Calculated properties

monoclinic ZrO2, space group P21/c, anion-doped with nitrogen (3.12% of anion sites) and containing 1.56% compensating oxygen vacancies, in-plane lattice fixed to that of the (111)-oriented polar phase under 0% biaxial strain, own lowest-energy orientation, Zr32O61N2 supercell by r²SCAN+rVV10 (remark: not checked against measurements; the monoclinic phase is strongly distorted) => computed E_g (counting any defect levels) 3.68 eV
aluminum-doped Hf0.5Zr0.5O2 in the polar Pca2_1 phase, Al on 6.25% of cation sites with compensating V_O on 1.56% of O sites, cell and ions relaxed to zero stress, single Hf15Zr15Al2O63 SQS cell by HSE06 on r²SCAN+rVV10 geometries (remark: not checked against measurements) => computed E_g (counting any defect levels) 5.17 eV
Mg/Hf co-substituted wurtzite Al0.67Sc0.33N with cation-site fractions of 2.08% Mg and 2.08% Hf, stress-free, single Al30Sc16HfMgN48 special quasirandom structure, collective polarization reversal through the hexagonal-BN-like intermediate by HSE06 on r²SCAN+rVV10 geometries => computed E_g (at the transition state) 2.91 eV
AlN with 8.33% cation-site Ga doping in the layered-hexagonal (h-BN-type) phase, layers held planar, cell and ions relaxed to zero stress, single Al44Ga4N48 SQS cell by HSE06 on r²SCAN+rVV10 geometries (remark: this method missed its lab check) => computed E_g (counting any defect levels) 4.55 eV
wurtzite AlN with Mg on 6.25% of the cation sites and Mo on 2.08% of the cation sites, stress-free, one quasi-random Al44Mg3MoN48 cell by GGA-PBEsol (remark: the same calculation in HSE06 missed its lab check) => computed E_g (counting any defect levels) 1.29 eV
polar orthorhombic (Pca21) ZrO2 with Sc on 12.5% of the cation sites and Ta on 12.5% of the cation sites, stress-free, one quasi-random Zr24Sc4Ta4O64 cell by r²SCAN (remark: not checked against measurements) => computed E_g (counting any defect levels) 4.07 eV
layered Ruddlesden-Popper perovskite Ca3Hf2O7, (001) film at -2% biaxial strain, space group Cmc21 by HSE06 on r²SCAN+rVV10 geometries (remark: not checked against measurements) => computed E_g 6.22 eV
polar orthorhombic HfO2 containing Zr on 50% of the cation sites in a planar arrangement, adjacent cation planes normal to the a axis being filled in turn, mechanically free Hf16Zr16O64 cell, single-domain switching by way of Pbcm, oxygen traversing the cation layers by HSE06 on r²SCAN+rVV10 geometries => computed E_g (at the transition state) 5.63 eV